First-principles data

According to r²SCAN+SOC, the neutral hydrogen interstitial (H_i) in tetragonal ThIrSi3 (#107) (25-atom supercell) has a density of states within about 0.4 eV of the Fermi level of 0.337 states/eV per atom.
At the DFT (r2SCAN) level, In substituting for Ti in Ti2GaN (P63/mmc) (2.78% In) shows a density of states within about 0.4 eV of the Fermi level of 0.417 states/eV per atom.
At the hybrid DFT (HSE06) level, potassium incorporated on the strontium sublattice (K_Sr) (next to 4 Rh and 4 Si) in tetragonal Sr2Rh2GeSi (#99) (1-in-8 replacement) shows a density of states within about 0.4 eV of the Fermi level of 0.432 states/eV per atom.
At the r²SCAN+rVV10+SOC level, lead incorporated on the silver sublattice (Pb_Ag) (site 1 of 3) in orthorhombic Sr2Ag4SnGe3 (#21) (1-in-12 replacement) shows a density of states within about 0.4 eV of the Fermi level of 0.347 states/eV per atom.
According to hybrid DFT (HSE06), a neutral germanium-on-iridium antisite defect (Ge_Ir) in monoclinic Rh3IrGe4 (#6) (32-atom supercell) has a density of states within about 0.4 eV of the Fermi level of 0.187 states/eV per atom.
According to DFT (PBEsol), a neutral missing barium atom (v_Ba) (next to 1 Ag and 2 Rh) in rhombohedral Ba8Rh3Ag (#166) (24-atom supercell) has a density of states within about 0.4 eV of the Fermi level of 0.666 states/eV per atom.
According to optPBE-vdW, iron incorporated on the ruthenium sublattice (Fe_Ru) in tetragonal SrRu2GeP (#107) (1-in-10 replacement) has a density of states within about 0.4 eV of the Fermi level of 0.490 states/eV per atom.
At the BLYP level, oxygen incorporated on the nitrogen sublattice (O_N) in hexagonal Hf4ZnSnN2 (#187) (1-in-8 replacement) shows a density of states within about 0.4 eV of the Fermi level of 0.369 states/eV per atom.
At the DFT (PBEsol) level, a neutral La vacancy (next to 3 Ge and 3 Te) in La6Ge2Te3S (P-1) (36-atom cell) shows a density of states within about 0.4 eV of the Fermi level of 0.421 states/eV per atom.
According to HISS, rhombohedral Au3AgSn3 (#148) has a density of states within about 0.4 eV of the Fermi level of 0.294 states/eV per atom.
According to r²SCAN+SOC, Ga2AlN2P (P63mc) has a density of states within about 0.4 eV of the Fermi level of 0.040 states/eV per atom.
At the r²SCAN+D3(BJ)-ATM level, a neutral missing gallium atom (Va_Ga) in cubic V6PtGa (#200) (32-atom supercell) shows a density of states within about 0.4 eV of the Fermi level of 1.146 states/eV per atom.